{"compound": "La in place of Hf paired with a vacancy of O at the 180° domain wall on (110) in polar orthorhombic (Pca21) Hf0.5Zr0.5O2", "system": "with the tetragonal pattern reversed and the polar layers in register, cations ordered in planes that alternate along c, charge +1, defect at (0, 0, 0) and (0.25, -0.25, -0.25) of the non-polar parent's cell, 3-fold O site, one defect per 74 Å² of wall, wall moving with oxygen crossing the cation plane", "method": "PBEsol on r²SCAN+rVV10 geometries", "remark": "not checked against measurements; the defect changes its form as the wall passes; a layer can be half reversed, so the wall's places are only nominal; the wall slides freely from some places; depends on the cell's width; uncorrected for its images' field, which can attract the wall", "maximum cumulative energy rise as the domain wall passes the defect, easier direction [eV]": 0.975, "overall energy barrier for the domain wall to pass the defect, harder direction [eV]": 1.374}
{"compound": "substitutional cerium at the Hf site in the 180° polarization domain wall lying on (010) in Pca2_1 Hf₀.₅Zr₀.₅O₂", "system": "with the tetragonal pattern kept and the polar layers in register, cations ordered in planes that alternate along c, charge 0, defect at (0, 0, 0) of the non-polar parent's cell, one defect per 53 Å² of wall, wall moving with oxygen staying in its cation tetrahedron", "method": "PBEsol on r²SCAN+rVV10 geometries", "remark": "not checked against measurements; the wall slides freely from some places", "maximum cumulative energy rise as the domain wall passes the defect, easier direction [eV]": 0.393, "overall energy barrier for the domain wall to pass the defect, harder direction [eV]": 0.413}